compound, symmetry, system, theory, remark, highest stable charge [e], lowest stable charge [e]
galena (lead sulfide), "Fm-3m, No. 225", Pb-site Sb (Sb_Pb), r2SCAN+rVV10 with HSE06 band edges, a further charge may be stable; this method missed its lab check, 1, 0.00